At the DFT (r2SCAN) level, B3AsO6 [C2, no. 5] shows an average electron effective mass of 1.40 m_e.
According to r2SCAN+U, Ba4FeRuO8 [Cmmm] has an average electron effective mass of 3.20 m_e.
According to r2SCAN+U, SrBiFeTiO6 [R3] has an average electron effective mass of 7.60 m_e.
According to DFT (r2SCAN), Sc4Ti3O12 [P-1, no. 2] has an average electron effective mass of 8.40 m_e.
According to DFT (r2SCAN), KTl3F6 [P21/c, no. 14] has an average electron effective mass of 1.60 m_e.
At the DFT (r2SCAN) level, Ag6OF4 [Cc] shows an average electron effective mass of 0.73 m_e.
At the DFT (r2SCAN) level, K2SrTa2O7 [I4/mmm, no. 139] shows an average electron effective mass of 0.47 m_e.
According to r2SCAN+rVV10, La(H2PO2)3·H2O [P-1, no. 2] has an average electron effective mass of 5.80 m_e.
According to r2SCAN+rVV10, C9H18S2Te [P21, no. 4] has an average electron effective mass of 2.70 m_e.
According to r2SCAN+rVV10, C16H20F12O4 [P-1, no. 2] has an average electron effective mass of 2.20 m_e.
According to DFT (r2SCAN), Ba4Pu3MoO12 [Im-3m] has an average electron effective mass of 1.00 m_e.
At the r2SCAN+rVV10 level, C8H20Br4N2Pb [P21/c, no. 14] shows an average electron effective mass of 0.45 m_e.